At the a collision-limit estimate on r2SCAN-D4//PBE0-D3(BJ) level, the gas-phase reaction SI → S + I (remark: not checked against measurements; spin-orbit coupling is treated only roughly) shows a log10 k_∞ (s⁻¹), upper bound, 200 °C of -10.6, a log10 k_∞ (s⁻¹), upper bound, 300 °C of -6.1 and a log10 k_∞ (s⁻¹), upper bound, 400 °C of -3.0.

At the a collision-limit estimate on ωB97M-V//PBE0-D3(BJ) level, the gas-phase reaction AlH2Cl → AlH2 + Cl (remark: not checked against measurements) shows a log10 k_∞ (s⁻¹), upper bound, 200 °C of -39.7, a log10 k_∞ (s⁻¹), upper bound, 300 °C of -29.9 and a log10 k_∞ (s⁻¹), upper bound, 400 °C of -23.1.

At the a collision-limit estimate on ωB97M-V//PBE0-D3(BJ) level, the gas-phase reaction Ga(OSiMe3)3 → Ga(OSiMe3)2 + OSiMe3 (remark: not checked against measurements) shows a log10 k_∞ (s⁻¹), upper bound, 200 °C of -28.1, a log10 k_∞ (s⁻¹), upper bound, 300 °C of -19.5 and a log10 k_∞ (s⁻¹), upper bound, 400 °C of -13.4.

At the a collision-limit estimate on ωB97M-V//PBE0-D3(BJ) level, the gas-phase reaction HfEt(NMe2)3 → Hf(NMe2)3 + Et (remark: not checked against measurements) shows a log10 k_∞ (s⁻¹), upper bound, 200 °C of -15.3, a log10 k_∞ (s⁻¹), upper bound, 300 °C of -9.3 and a log10 k_∞ (s⁻¹), upper bound, 400 °C of -5.0.

According to a collision-limit estimate on ωB97M-V//PBE0-D3(BJ), the gas-phase reaction Hf(NMe2)3(OMe) → Hf(NMe2)3 + OMe (remark: not checked against measurements) has a log10 k_∞ (s⁻¹), upper bound, 200 °C of -37.2, a log10 k_∞ (s⁻¹), upper bound, 300 °C of -27.4 and a log10 k_∞ (s⁻¹), upper bound, 400 °C of -20.6.

According to a collision-limit estimate on r2SCAN-D4//PBE0-D3(BJ), the gas-phase reaction LaCp3(NMe3) → LaCp3 + NMe3 (remark: not checked against measurements; at the collision or kT/h limit) has a log10 k_∞ (s⁻¹), upper bound, 400 °C of 13.1.

According to a collision-limit estimate on ωB97M-V//PBE0-D3(BJ), the gas-phase reaction VCl3(NHMe) → VCl3 + NHMe (remark: not checked against measurements; unsure, as CCSD(T) disagrees) has a log10 k_∞ (s⁻¹), upper bound, 200 °C of -9.4, a log10 k_∞ (s⁻¹), upper bound, 300 °C of -4.5 and a log10 k_∞ (s⁻¹), upper bound, 400 °C of -1.0.

At the a collision-limit estimate on ωB97M-V//PBE0-D3(BJ) level, the gas-phase reaction SnHEt3 → SnHEt2 + Et (remark: not checked against measurements) shows a log10 k_∞ (s⁻¹), upper bound, 200 °C of -9.7, a log10 k_∞ (s⁻¹), upper bound, 300 °C of -4.5 and a log10 k_∞ (s⁻¹), upper bound, 400 °C of -0.9.

According to a collision-limit estimate on ωB97M-V//PBE0-D3(BJ), the gas-phase reaction Hf(OMe)4(NHMe2) → Hf(OMe)4 + HNMe2 (remark: not checked against measurements) has a log10 k_∞ (s⁻¹), upper bound, 200 °C of 9.5, a log10 k_∞ (s⁻¹), upper bound, 300 °C of 10.9 and a log10 k_∞ (s⁻¹), upper bound, 400 °C of 11.9.

According to a collision-limit estimate on ωB97M(2)//PBE0-D3(BJ), the gas-phase reaction TiCl2(OH)2 → TiCl2(OH) + OH (remark: not checked against measurements) has a log10 k_∞ (s⁻¹), upper bound, 200 °C of -29.4, a log10 k_∞ (s⁻¹), upper bound, 300 °C of -21.2 and a log10 k_∞ (s⁻¹), upper bound, 400 °C of -15.5.

According to a collision-limit estimate on ωB97M-V//PBE0-D3(BJ), the gas-phase reaction MoO2(NEt2)2 → MoO2(NEt2) + NEt2 (remark: not checked against measurements) has a log10 k_∞ (s⁻¹), upper bound, 200 °C of -14.0, a log10 k_∞ (s⁻¹), upper bound, 300 °C of -8.0 and a log10 k_∞ (s⁻¹), upper bound, 400 °C of -3.7.

According to a collision-limit estimate on ωB97M(2)//PBE0-D3(BJ), the gas-phase reaction [Al(SiH3)3]2 → 2 Al(SiH3)3 (remark: not checked against measurements; at the collision or kT/h limit) has a log10 k_∞ (s⁻¹), upper bound, 400 °C of 13.1.